Simulation summary

compound & space group & theory & result & experiment \\
\hline
Na$_3$YSc$_2$S$_6$ (sodium yttrium scandium sulfide) & C2/m & r2SCAN shifted to the HSE06 gap & refractive index n (λ → ∞) 2.28; electronic contribution to the dielectric constant 5.21; index of refraction n for 589 nm light 2.41; long-wavelength Δn 0.140; Δn(589 nm) 0.183; ν$_d$ 13 & - \\
CsK2MnCl5 & I4/mcm & r2SCAN+U+rVV10 shifted to the HSE06 gap & refractive index n (λ → ∞) 1.64; electronic contribution to the dielectric constant 2.70; index of refraction n for 589 nm light 1.66; long-wavelength Δn 0.016; Δn(589 nm) 0.018; ν$_d$ 47 & - \\
InGa2CrSe6 & C2/c & r2SCAN shifted to the HSE06 gap & refractive index n (λ → ∞) 3.00; electronic contribution to the dielectric constant 8.98; index of refraction n for 589 nm light 3.48; long-wavelength Δn 0.072; Δn(589 nm) 0.149; threshold energy for direct absorption of 1 per micrometer 1.46 eV & - \\
Rb$_2$Ba(CO$_3$)$_2$ & R-3m & r2SCAN shifted to the HSE06 gap & refractive index n (λ → ∞) 1.58; electronic contribution to the dielectric constant 2.50; index of refraction n for 589 nm light 1.59; long-wavelength Δn 0.116; Δn(589 nm) 0.122; ν$_d$ 63 & - \\
Fe$_2$O(BO$_3$) & Pmc2$_1$ & r2SCAN+U shifted to the HSE06 gap & refractive index n (λ → ∞) 2.46; electronic contribution to the dielectric constant 6.03; index of refraction n for 589 nm light 1.88; long-wavelength Δn 0.848; Δn(589 nm) 0.755; threshold energy for direct absorption of 1 per micrometer 0.77 eV & - \\
Rb2ScSi4O10F & P21/m & r2SCAN shifted to the HSE06 gap & refractive index n (λ → ∞) 1.57; electronic contribution to the dielectric constant 2.45; index of refraction n for 589 nm light 1.58; long-wavelength Δn 0.031; Δn(589 nm) 0.034; ν$_d$ 70 & - \\
BiMn$_3$O$_8$ (bismuth manganese oxide) & P4$_3$32 & r2SCAN+U shifted to the HSE06 gap & refractive index n (λ → ∞) 2.52; electronic contribution to the dielectric constant 6.33; index of refraction n for 589 nm light 2.84; threshold energy for direct absorption of 1 per micrometer 2.20 eV; calculated optical absorption onset relative to E$_g$ 0.61 eV; threshold energy for direct absorption of 10 per micrometer 2.60 eV & - \\
RbKPtP$_2$ (rubidium potassium platinum phosphide) & Cmcm & r2SCAN+rVV10 shifted to the HSE06 gap & refractive index n (λ → ∞) 2.87; electronic contribution to the dielectric constant 8.21; index of refraction n for 589 nm light 3.27; long-wavelength Δn 0.815; Δn(589 nm) 0.812; threshold energy for direct absorption of 1 per micrometer 1.31 eV & - \\
Eu$_2$Nb$_2$O$_7$ (europium niobium oxide) & C2/m & r2SCAN shifted to the HSE06 gap & refractive index n (λ → ∞) 2.63; electronic contribution to the dielectric constant 6.94; long-wavelength Δn 0.235; Δn(589 nm) 1.401; threshold energy for direct absorption of 1 per micrometer 1.26 eV; calculated optical absorption onset relative to E$_g$ 0.04 eV & - \\
Ca$_6$Sn$_2$NF & Fm-3m & r2SCAN shifted to the HSE06 gap & refractive index n (λ → ∞) 3.65; electronic contribution to the dielectric constant 13.3; index of refraction n for 589 nm light 3.47; threshold energy for direct absorption of 1 per micrometer 0.61 eV; calculated optical absorption onset relative to E$_g$ 0.00 eV; threshold energy for direct absorption of 10 per micrometer 1.18 eV & - \\
CsLa(SeO$_3$)$_2$ & C2/c & r2SCAN shifted to the HSE06 gap & refractive index n (λ → ∞) 1.80; electronic contribution to the dielectric constant 3.24; index of refraction n for 589 nm light 1.83; long-wavelength Δn 0.102; Δn(589 nm) 0.110; ν$_d$ 39 & - \\
Be3Mn4Si3O12S & P-43n & r2SCAN+U shifted to the HSE06 gap & refractive index n (λ → ∞) 1.72; electronic contribution to the dielectric constant 2.97; index of refraction n for 589 nm light 1.75; ν$_d$ 42; threshold energy for direct absorption of 1 per micrometer 4.87 eV; calculated optical absorption onset relative to E$_g$ 0.13 eV & refractive index 1.736 (helvite, at 589 nm) \\
MnTiV$_2$O$_6$ (manganese titanium vanadium oxide) & P1 & r2SCAN+U shifted to the HSE06 gap & refractive index n (λ → ∞) 2.35; electronic contribution to the dielectric constant 5.51; index of refraction n for 589 nm light 2.57; long-wavelength Δn 0.154; Δn(589 nm) 0.294; threshold energy for direct absorption of 1 per micrometer 2.35 eV & - \\
Sr$_3$Ir$_2$O$_9$ (strontium iridium oxide) & R-3c & r2SCAN shifted to the HSE06 gap & refractive index n (λ → ∞) 2.48; electronic contribution to the dielectric constant 6.16; index of refraction n for 589 nm light 3.04; long-wavelength Δn 0.060; Δn(589 nm) 0.374; threshold energy for direct absorption of 1 per micrometer 2.25 eV & - \\
Ca$_6$AsP$_2$N & P2$_1$/c & r2SCAN shifted to the HSE06 gap & refractive index n (λ → ∞) 2.68; electronic contribution to the dielectric constant 7.18; index of refraction n for 589 nm light 3.28; long-wavelength Δn 0.063; Δn(589 nm) 0.241; threshold energy for direct absorption of 1 per micrometer 2.03 eV & - \\
TaVO$_4$ (tantalum vanadium oxide) & P2/c & r2SCAN+U shifted to the HSE06 gap & refractive index n (λ → ∞) 2.19; electronic contribution to the dielectric constant 4.81; index of refraction n for 589 nm light 2.26; long-wavelength Δn 0.067; Δn(589 nm) 0.084; ν$_d$ 23 & - \\
Tl$_2$CuAsCl$_6$ & Fm-3m & r2SCAN shifted to the HSE06 gap & refractive index n (λ → ∞) 2.51; electronic contribution to the dielectric constant 6.31; index of refraction n for 589 nm light 2.89; threshold energy for direct absorption of 1 per micrometer 2.74 eV; calculated optical absorption onset relative to E$_g$ 1.22 eV; threshold energy for direct absorption of 10 per micrometer 2.74 eV & - \\
C$_4$H$_7$Al$_3$FN$_2$O$_{12}$P$_3$ & P-1 & r2SCAN+rVV10 shifted to the HSE06 gap & refractive index n (λ → ∞) 1.53; electronic contribution to the dielectric constant 2.33; index of refraction n for 589 nm light 1.54; long-wavelength Δn 0.091; Δn(589 nm) 0.097; ν$_d$ 61 & - \\
NaPbMoF6 & P-31c & r2SCAN+U shifted to the HSE06 gap & refractive index n (λ → ∞) 1.63; electronic contribution to the dielectric constant 2.66; index of refraction n for 589 nm light 1.66; long-wavelength Δn 0.006; Δn(589 nm) 0.006; ν$_d$ 33 & - \\
C$_{24}$H$_{21}$F$_2$NO$_3$ & P1 & r2SCAN+rVV10 shifted to the HSE06 gap & refractive index n (λ → ∞) 1.75; electronic contribution to the dielectric constant 3.08; index of refraction n for 589 nm light 1.80; long-wavelength Δn 0.249; Δn(589 nm) 0.280; ν$_d$ 24 & - \\
C$_7$H$_3$BrFNO$_3$ & P2$_1$ & r2SCAN+rVV10 shifted to the HSE06 gap & refractive index n (λ → ∞) 1.84; electronic contribution to the dielectric constant 3.39; index of refraction n for 589 nm light 1.92; long-wavelength Δn 0.374; Δn(589 nm) 0.440; ν$_d$ 14 & - \\
h-BN-type ZnO & P6$_3$/mmc & r2SCAN shifted to the HSE06 gap & refractive index n (λ → ∞) 1.96; electronic contribution to the dielectric constant 3.82; index of refraction n for 589 nm light 2.03; long-wavelength Δn 0.015; Δn(589 nm) 0.005; ν$_d$ 14 & ZnO (P63mc): electronic permittivity 3.7; ZnO (wurtzite, P63mc): refractive index 2.029 (one of two listed values); ZnO (zincite, P63mc): size of the birefringence 0.016 (at 589 nm, natural crystal, 99.63% ZnO) \\
KErSe2 & R-3m & r2SCAN+rVV10 shifted to the HSE06 gap & refractive index n (λ → ∞) 2.27; electronic contribution to the dielectric constant 5.13; index of refraction n for 589 nm light 2.40; long-wavelength Δn 0.117; Δn(589 nm) 0.158; ν$_d$ 13 & - \\
C14H14MnN10 & P21/c & r2SCAN+rVV10 shifted to the HSE06 gap & refractive index n (λ → ∞) 1.92; electronic contribution to the dielectric constant 3.67; index of refraction n for 589 nm light 2.10; long-wavelength Δn 0.583; Δn(589 nm) 0.830; threshold energy for direct absorption of 1 per micrometer 1.98 eV & - \\